Simulation summary

formula & symmetry & system & functional & result \\
\hline
IrPS & P213, no. 198 & start: r²SCAN & GW (G0W0@r2SCAN) & calculated energy gap 2.5 eV \\
ZnFeO2 & C2/m, no. 12 & - & r2SCAN+U & ρ_calc 6.37 g/cm^3 \\